Calculated properties

Within PBE0-D3(BJ)/SMD//B3LYP-D4, the hydrolysis of the Si–H bond of the silicon cluster model SiH(SiH₃)₂-H in water (no further explicit waters, etchant at 1 mol/L, direct path with no adduct) (remark: this method missed its lab check) is found to have a reactant-complex free energy at 25 °C, referenced to the free reactants of 9.2 kJ/mol, a G(TS) − ΣG(isolated reactants) at 25 °C for Si–O formation and Si–H scission with H transfer of 172.9 kJ/mol and a free energy of the product complex with respect to the isolated reactants at 25 °C of -23.8 kJ/mol.